Simulation summary

| crystal | case | theory | mean bond length ⟨Ge–F⟩ [Å] | d<sub>avg</sub>(Ge–OH₂) [Å] | hydrogen-bond number N<sub>HB</sub> (donor: solute, acceptor: outer waters) | H-bond count with outer waters (solute as acceptor) |
|---|---|---|---|---|---|---|
| aqueous [GeF(H<sub>2</sub>O)<sub>2</sub>]⁺ ion | trigonal pyramidal, spin multiplicity 1 | B3LYP-D4/C-PCM with 12 explicit outer waters | 1.853 | 2.011 | 4 | 1 |